trigonal WNb3Se7Te [P3m1] (-1.5% biaxial strain in the (0001) plane) was studied in r²SCAN+D3(BJ) (remark: doubtful), where its density of electronic states g(E) within roughly 0.4 eV on either side of the Fermi level equals 0.562 states/eV per atom.
Within PBE+D3(BJ), TiSnS4 [P3m1] is found to have a theoretical lowest direct band-gap energy E_dir of 0.577 eV.